DFT results

We ran PBEsol on KVN₂ in Fd-3m (remark: doubtful) and found that its directionally averaged hole effective mass (harmonic mean) is 0.255 m_e.
We ran PBEsol on MgHgZnTe₃ in Imm2 and found that its directionally averaged hole effective mass (harmonic mean) is 0.167 m_e.
When CF3I in Cmce (at 0.5 GPa) is calculated with LDA, the directionally averaged hole effective mass (harmonic mean) is 1.591 m_e.
We ran r2SCAN+D3(BJ) on chloranil (C₆Cl₄O₂) ((001)-plane biaxial strain: -0.75%) (remark: doubtful) and found that its directionally averaged hole effective mass (harmonic mean) is 2.525 m_e.